First-principles data

## manganese zirconium sulfide (MnZr3S8) (R-3m)
r2SCAN+rVV10 results
largest atom-resolved magnetic moment: 3.07 μ_B
magnetisation μ_0M: 0.00 T
energy of the lowest non-ferromagnetic order relative to the ferromagnetic state: -9 meV per magnetic atom

## intermetallic Cr2Mn3Ga (P-3m1)
DFT (r2SCAN) results
largest atom-resolved magnetic moment: 3.71 μ_B
magnetisation μ_0M: 0.63 T
absolute spin polarisation at the Fermi level: 20 %

## intermetallic Ho5Tl2Ga (I4/mcm)
DFT (r2SCAN) results
remark: 4f moments left out; the magnetic order is undecided
largest atom-resolved magnetic moment: 0.09 μ_B
magnetisation μ_0M: 0.05 T
absolute spin polarisation at the Fermi level: 48 %

## manganese gallium tantalum oxide (Mn2GaTaO6) (R3)
r2SCAN+U results
largest atom-resolved magnetic moment: 4.18 μ_B
magnetisation μ_0M: 0.00 T
energy of the lowest non-ferromagnetic order relative to the ferromagnetic state: -17 meV per magnetic atom

## V3Te2 (I4/mmm)
DFT (r2SCAN) results
remark: the magnetic order is undecided
largest atom-resolved magnetic moment: 1.77 μ_B
magnetisation μ_0M: 0.18 T
absolute spin polarisation at the Fermi level: 42 %
energy of the lowest non-ferromagnetic order relative to the ferromagnetic state: -40 meV per magnetic atom

## cubic CdMn7O12
DFT (r2SCAN) results
largest atom-resolved magnetic moment: 3.36 μ_B
absolute spin polarisation at the Fermi level: 100 %

## TaMn2 (P63/mmc)
DFT (PBEsol) results
remark: the magnetic order is undecided
largest atom-resolved magnetic moment: 0.63 μ_B
magnetisation μ_0M: 0.00 T
absolute spin polarisation at the Fermi level: 0.00 %
energy of the lowest non-ferromagnetic order relative to the ferromagnetic state: -2 meV per magnetic atom

## yttrium bismuth vanadium oxide (Y6Bi17VO36) (P1)
DFT (r2SCAN) results
remark: the magnetic order is undecided
largest atom-resolved magnetic moment: 1.49 μ_B
magnetisation μ_0M: 0.02 T
energy of the lowest non-ferromagnetic order relative to the ferromagnetic state: 0.0 meV per magnetic atom

## kotoite-type Mn3(BO3)2
r2SCAN+U results
remark: the magnetic order is undecided
largest atom-resolved magnetic moment: 4.25 μ_B
magnetisation μ_0M: 0.00 T
energy of the lowest non-ferromagnetic order relative to the ferromagnetic state: -21 meV per magnetic atom

## Rb24La7VSb16O48 (P-3m1)
DFT (r2SCAN) results
remark: the magnetic order is undecided
largest atom-resolved magnetic moment: 1.62 μ_B
magnetisation μ_0M: 0.01 T

## Sr15NiGe16O48 (Imm2)
r2SCANh results
remark: the magnetic order is undecided
largest atom-resolved magnetic moment: 1.65 μ_B
magnetisation μ_0M: 0.03 T

## nickel vanadium oxide (Ni2V4O9) (Cc)
DFT (r2SCAN) results
largest atom-resolved magnetic moment: 1.55 μ_B
magnetisation μ_0M: 0.16 T
energy of the lowest non-ferromagnetic order relative to the ferromagnetic state: -42 meV per magnetic atom

## Ca7GeRu16O48 (Cm)
DFT (PBEsol) results
largest atom-resolved magnetic moment: 0.94 μ_B
magnetisation μ_0M: 0.00 T

## sodium molybdenum oxide (NaMoO3) (P2_1/c)
r2SCAN+U results
largest atom-resolved magnetic moment: 0.61 μ_B
magnetisation μ_0M: 0.00 T
absolute spin polarisation at the Fermi level: 0.00 %
energy of the lowest non-ferromagnetic order relative to the ferromagnetic state: -25 meV per magnetic atom

## VSe2Br2 (P-1)
r2SCAN+rVV10 results
largest atom-resolved magnetic moment: 1.30 μ_B
magnetisation μ_0M: 0.00 T
energy of the lowest non-ferromagnetic order relative to the ferromagnetic state: -22.5 meV per magnetic atom

## lanthanum rhodium silicide (La2RhSi) (R3m)
r2SCAN+rVV10 results
remark: the magnetic order is undecided
largest atom-resolved magnetic moment: 0.09 μ_B
magnetisation μ_0M: 0.05 T